According to HSE03, CuLa₂Sr in P4mm, #99 has a density of states within about 0.2 eV of the Fermi level of 1.021 states/eV per atom and a mean Fermi velocity of 2.645 10⁵ m/s. At the rVV10 level, MoZrSe₃Te in P3m1, #156 shows a density of states within about 0.2 eV of the Fermi level of 0.381 states/eV per atom, a shear modulus (Hill average) of 17.59 GPa, a Young's modulus (Hill average) of 46.30 GPa, an elastic constant C11 of 111.4 GPa, an elastic constant C12 of 47.35 GPa and an elastic constant C13 of 13.48 GPa. At the DFT-PBEsol level, NbMoN in P4/nmm (+2% biaxial strain in the (001) plane, other dimensions held) shows a density of states within about 0.2 eV of the Fermi level of 0.330 states/eV per atom, an energy relative to the unstrained cell of 22.47 meV/atom and a mean in-plane stress, positive in tension of 13.89 GPa. According to revTPSS, MoNi4 in I4/m (+1.5% biaxial strain in the (001) plane) has a density of states within about 0.2 eV of the Fermi level of 1.007 states/eV per atom. At the DFT-r2SCAN level, hexagonal C40 TiSi₂ shows a density of states within about 0.2 eV of the Fermi level of 0.381 states/eV per atom. At the MS0 level, Al₂BaAs₂ in R3̄m, #166 (on the lattice of BaGa2As2) shows a density of states within about 0.2 eV of the Fermi level of 0.047 states/eV per atom. At the DFT-HSE06 level, GaFe₅ in Cmmm, #65 (-1.6% biaxial strain in the (001) plane) shows a density of states within about 0.2 eV of the Fermi level of 0.313 states/eV per atom, a spin polarisation near the Fermi level of -30.84 %, a largest spin moment on one atom of 3.063 μB, an energy relative to the unstrained cell of 2.842 meV/atom and a mean in-plane stress, positive in tension of -1.962 GPa. According to DFT-HSE06, Zn₂MgSb₂ in P3̄m1, #164 has a density of states within about 0.2 eV of the Fermi level of 0.086 states/eV per atom.